{"compound": "(100) Al4GaAs5 surface", "space_group": "Imm2", "system": "t_film = 4.0 Å", "method": "PBEsol", "valence band maximum below the vacuum level [eV]": 5.6}
{"compound": "Ni4Pt3Fe5", "space_group": "Pm", "method": "r2SCAN", "remark": "doubtful: it includes the strain energy of another functional's geometry", "formation energy from the elements [eV atom⁻¹]": -0.2}